According to GGA-PBE, Ba3ZrHf2O9 (space group P-3m1) (on the lattice of Ba3ZrTi2O9) has a computed energy gap of 3.6 eV.
According to DFT-LDA, CrMoGe2S2 (space group #10) (remark: not the ground state) has a computed energy gap of 0.0 eV.